Computed values

Task: estimate the r2SCAN+rVV10 result for Ta(NMe2)5 adsorbed on Ru(0001), with a full layer of H in fcc hollows (intact molecule, surface coverage 0.99 nm^-2) (remark: at best metastable, as a reacted form is lower in r2SCAN+rVV10).
Answer: Q_Bader(adsorbate), net 0.10 e and change in surface work function due to the adsorbate -0.99 eV